DFT results

r2SCAN predicts that Nb5Sb4 (I4/m) has a Drude plasma energy ħΩ_p of 2.63 eV, an rms electron group velocity at E_F of 3.41 ×10⁵ m/s, a ρ_0λ product of 26.2 ×10⁻¹⁶ Ω m², a minimum unscreened plasma frequency of 2.43 eV, a maximum plasma frequency of 2.99 eV and a best-axis ρλ of 19.8 ×10⁻¹⁶ Ω m².
r2SCAN predicts that Co2Sc6As (Immm) has a magnetization M of 0.00 Bohr magnetons per atom.
r2SCAN gives HfNiAu (I4mm) a L* value of 73, a CIELAB a* of -2, a CIELAB yellow-blue coordinate b* of -1 and a CIELAB chroma C* of 3.
r2SCAN predicts that CuLaTeS (P21/c) has a stiffness matrix element C46 of -1.0 GPa.
r2SCAN gives Sr2YPt9 (R-3m) a density of states at the Fermi level of 0.61 per eV per atom.
r2SCAN predicts that V8Nb3Sb (P3m1) has a theoretical bandgap of 0.00 eV.
HSE06 predicts that C11H21O2P (P-1) has a theoretical bandgap of 5.32 eV.
r2SCAN+rVV10 predicts that Na2GeAs2 (Ibam) has an energy above the hull (EAH) of 32 meV/atom, an energy of cohesion of 2.88 eV per atom and a crystal density of 3.61 g/cm³.
r2SCAN shifted to the HSE06 gap predicts that La7GdO12 (I212121) has a direct-transition absorption onset at α = 1 × 10⁴ cm⁻¹ of 5.26 eV, a theoretical onset energy in excess of the band gap E_g of 0.26 eV, a direct-transition absorption onset at α = 10 × 10⁴ cm⁻¹ of 5.70 eV, an optical absorption coefficient for vertical transitions at a wavelength of 589 nm of 0.00 per μm and a theoretical maximum power conversion efficiency of a 0.5 μm thick solar cell from direct absorption of 0.0 %.
r2SCAN+U predicts that Ba3Ta2MoO9 (P-3m1) has a volume magnetization μ_0M of 0.11 T and a spin polarisation at the Fermi level of -100 %.
r2SCAN+U gives Cr3Ba5O13 (P21) a volume magnetization μ_0M of 0.063 T.
HSE06 gives LiAmVF6 (P-31c) a theoretical smallest direct band-gap energy E_g,dir of 0.65 eV.
r2SCAN gives Mg2YGe (P4/mmm) an enthalpy of formation of -0.41 eV per atom.
r2SCAN+rVV10 shifted to the HSE06 gap predicts that Ba2InSbSe5 (Cmc21) has a refractive index for 589 nm light polarised parallel to the a-axis of 3.42, a refractive index at 589 nm for light polarized along b of 3.02 and a refractive index along the c axis at 589 nm of 3.32.
r2SCAN gives RhNi3Sc2 (R-3m) a spectral reflectance R(λ) at 450 nm of 59 %, a spectral reflectance R(λ) at 550 nm of 64 %, a spectral reflectance R(λ) at 633 nm of 66 % and a spectral reflectance R(λ) at 650 nm of 66 %.
r2SCAN+U gives HfPuK2O6 (Fm-3m) a modulus of the hafnium nuclear quadrupole coupling e²Qq/h of 40.5 MHz, a highest ν_NQR(Hf) of 8.68 MHz, a V_zz at the O nucleus of 4.13 ×10²¹ V/m², an electric field gradient asymmetry η at the oxygen nucleus of 0.44, a modulus of the oxygen nuclear quadrupole coupling e²Qq/h of 2.56 MHz and a highest ν_NQR(O) of 0.740 MHz.